Within DFT (PBEsol), TaIrCo<sub>4</sub> [F-43m, No. 216] is found to have a single-crystal elastic constant C44 of 113.7 GPa, a max. atomic spin moment m<sub>s</sub> of 1.311 Bohr magnetons, a Poisson's ratio (Voigt–Reuss–Hill average) of 0.306, a longitudinal sound velocity v<sub>l</sub> (polycrystalline) of 5.343 km/s, a shear sound speed (polycrystalline) of 2.824 km/s and an elastic-constant Debye temperature T<sub>D</sub> of 411.7 K.
Sc<sub>3</sub>Ni<sub>2</sub>Zn [P4/mmm, No. 123] (at the lattice parameters of Sc<sub>3</sub>Pd<sub>2</sub>Zn) was studied in r2SCAN meta-GGA, where its mean distance to the closest neighbouring atom equals 2.833 Å and its mean distance between the nickel site and the 14 closest atoms equals 3.022 Å.
NbWRuC<sub>3</sub> [Amm2, No. 38] was studied in DFT (PBEsol), where its bulk modulus K equals 357 GPa.
Ge<sub>2</sub>PtS<sub>6</sub> [C2/m, No. 12] was studied in OFR2, where its hole effective mass m<sub>h</sub>* harmonically averaged over directions equals 0.665 m_e.
CoTe [P63/mmc] was studied in r2SCAN meta-GGA, where its unit-cell parameter a equals 3.865 Å, its cell length c equals 5.328 Å, its theoretical density equals 8.989 g/cc, its mean distance to the closest neighbouring atom equals 2.599 Å and its mean Co–neighbor distance (8 nearest neighbors) equals 2.615 Å. In the lab, it shows a = 3.886, c = 5.36 Å (NiAs type) and a density of 8.77 g/cm³ (B8).
SiS<sub>2</sub> (silicon disulfide) [P3<sub>2</sub>21, No. 154] was studied in DFT-LDA, where its static k value equals 9.7.
Within DFT (PBEsol), Nb2Ta [C2/m] is found to have an electronic density of states near the Fermi level (within about 0.4 eV) of 1.362 states/eV per atom and a highest phonon frequency at q = 0 for the cell used in the calculation of 199.7 1/cm.
MgAg2GeS4 [P-42m] (on the lattice of MgAg2SnS4) was studied in MGGAC, where its theoretical VBM–CBM gap equals 1.23 eV.
Y<sub>2</sub>Cu<sub>2</sub>Te<sub>3</sub>S [Cm, No. 8] was studied in HSE06 hybrid DFT, where its theoretical VBM–CBM gap equals 1.27 eV.
Within HSE06 hybrid DFT, SrCa<sub>3</sub>N<sub>4</sub>H<sub>2</sub> [P1, No. 1] is found to have a theoretical VBM–CBM gap of 0.00 eV.
Within HISS, LuPd<sub>2</sub>Ag [P4/mmm, No. 123] is found to have an electronic density of states near the Fermi level (within about 0.2 eV) of 0.275 states/eV per atom, an average Fermi velocity of 3.649 10⁵ m/s, a G<sub>VRH</sub> of 48.53 GPa, a polycrystalline Young's modulus (Hill) of 128.4 GPa, a single-crystal elastic constant C11 of 175.4 GPa and a single-crystal elastic constant C12 of 85.65 GPa.
Within HISS, SrAg<sub>2</sub>SnGe [Imm2, No. 44] is found to have a volume per atom of 23.4 A^3/atom.
Within HSE06 hybrid DFT, Mg<sub>2</sub>HgZn<sub>5</sub>S<sub>8</sub> [P3m1, No. 156] is found to have a theoretical VBM–CBM gap of 2.17 eV.
Within DFT (PBEsol), Rb<sub>2</sub>TeO<sub>3</sub> (rubidium tellurite) [P321, No. 150] ((0001) plane strained biaxially by +1.5%) is found to have an elastic strain energy of 1.759 meV per atom and an average in-plane normal stress (+ tensile, − compressive) of 0.809 GPa.
KScC2O6 [R-3] was studied in HSE12s, where its theoretical lowest direct bandgap equals 6.310 eV.
Within r²SCAN+D3(BJ), YHSeS [Pm, No. 6] is found to have an E<sub>f</sub> of -1.50 eV per atom.